Computed values

[r2SCAN on HSE06 geometries] o-hafnium(IV) oxide [No. 29], v_O–v_O complex, charge +1, spin 1/2, on the O site with 3 Hf at a mean 2.10 Å and the O site with 4 Hf at a mean 2.18 Å, about C1 symmetry, nucleus: Hf with 6 O at 2.10 to 2.21 Å, with the most spin (remark: the electron may be partly the host's own): spin-up minus spin-down electron count in the atom's Voronoi cell = 0.216 electrons
[DD-PBE0 on HSE06 geometries] elemental silicon (Si), Al_Si–v_Si complex, charge -2, spin 1/2, about C2h symmetry, nucleus: Si with 4 Si at 2.34 to 2.37 Å, 2.36 Å from the atom with the most spin, mean of 4 alike: spin-up minus spin-down electron count in the atom's Voronoi cell = 0.020 electrons
[PBEsol on HSE06 geometries] 4H-carborundum [No. 186], F_C–v_C complex, 4H polytype, charge +2, spin 1/2, on the quasi-cubic site of C and the quasi-cubic site of C, about C1 symmetry, nucleus: Si with 2 C at 2.01 to 2.04 Å and 3 Si at 2.35 to 2.65 Å, 2.65 Å from the atom with the most spin: spin-up minus spin-down electron count in the atom's Voronoi cell = 0.114 electrons
[PBEsol on HSE06 geometries] quartz (silicon(IV) oxide) [No. 154], P_Si, charge 0, spin 1/2, about C2 symmetry, nucleus: Si with 4 O at 1.60 to 1.62 Å, 4.5 Å from the atom with the most spin, mean of 2 alike (remark: this charge is never the stable one): spin-up minus spin-down electron count in the atom's Voronoi cell = 0.000 electrons
[r2SCAN on HSE06 geometries] diamond (carbon), Cu_C, charge -1, spin 1, about C2v symmetry, nucleus: C with 4 C at 1.54 to 1.56 Å, 2.86 Å from the atom with the most spin, mean of 2 alike: spin-up minus spin-down electron count in the atom's Voronoi cell = 0.009 electrons
[r2SCAN on HSE06 geometries] beta-Si3N4 [P63/m], B on Si's site next to P on Si's site, charge +1, spin 1/2, about C1 symmetry, nucleus: Si with 4 N at 1.72 to 1.77 Å, 3.25 Å from the atom with the most spin: spin-up minus spin-down electron count in the atom's Voronoi cell = 0.000 electrons
[HSE06] zinc-blende Si0.5Ge0.5 [No. 216], v_Si–H_i complex, an ordered alloy, charge 0, spin 1/2, about Cs symmetry, nucleus: Ge with 3 Si at 2.40 to 2.50 Å and 1 H at 2.75 Å, 3.71 Å from the atom with the most spin, mean of 2 alike: spin-up minus spin-down electron count in the atom's Voronoi cell = 0.031 electrons, atomic s spin population ρs (PAW sphere) = 0.006 electrons, integrated p spin density inside the atomic PAW sphere = 0.011 electrons, d contribution to the site's PAW-sphere spin magnetisation = 0.002 electrons
[HSE06] ordered Hf0.5Zr0.5O2 [No. 7], Fe_Hf, polar orthorhombic phase, Hf and Zr in alternate (001) planes, charge -1, spin 5/2, about C1 symmetry, nucleus: Zr with 7 O at 2.02 to 2.29 Å, 3.59 Å from the atom with the most spin: spin-up minus spin-down electron count in the atom's Voronoi cell = 0.007 electrons, atomic s spin population ρs (PAW sphere) = 0.002 electrons, integrated p spin density inside the atomic PAW sphere = 0.001 electrons, d contribution to the site's PAW-sphere spin magnetisation = 0.005 electrons
[HSE06] m-zirconium(IV) oxide, Zr_i, charge -1, spin 1/2, about C1 symmetry, nucleus: Zr with 7 O at 2.10 to 2.36 Å and 1 Zr at 2.63 Å, 5.11 Å from the atom with the most spin: spin-up minus spin-down electron count in the atom's Voronoi cell = 0.157 electrons, atomic s spin population ρs (PAW sphere) = 0.012 electrons, d contribution to the site's PAW-sphere spin magnetisation = 0.122 electrons
[HSE06] sinoite (disilicon dinitride oxide), O_N–v_N complex, charge -1, spin 1/2, about C1 symmetry, nucleus: Si with 1 O at 1.63 Å and 3 N at 1.71 to 1.73 Å, 5.26 Å from the atom with the most spin: spin-up minus spin-down electron count in the atom's Voronoi cell = 0.013 electrons, atomic s spin population ρs (PAW sphere) = 0.003 electrons, integrated p spin density inside the atomic PAW sphere = 0.005 electrons, d contribution to the site's PAW-sphere spin magnetisation = 0.002 electrons
[HSE06] gallium monoarsenide (GaAs), v_As–v_Ga complex, charge +1, spin 1/2, about Cs symmetry, nucleus: Ga with 4 As at 2.41 to 2.51 Å, 4.6 Å from the atom with the most spin, mean of 2 alike (remark: sensitive to the k-mesh): spin-up minus spin-down electron count in the atom's Voronoi cell = -0.001 electrons, atomic s spin population ρs (PAW sphere) = -0.001 electrons, integrated p spin density inside the atomic PAW sphere = -0.001 electrons, d contribution to the site's PAW-sphere spin magnetisation = 0.001 electrons
[r2SCAN on HSE06 geometries] rutile tin(IV) oxide, N_O–H_i complex, charge +1, spin 1/2, about Cs symmetry, nucleus: Sn with 5 O at 2.02 to 2.24 Å and 1 N at 2.10 Å, 2.1 Å from the atom with the most spin, mean of 2 alike (remark: a lower, rearranged state exists): spin-up minus spin-down electron count in the atom's Voronoi cell = -0.007 electrons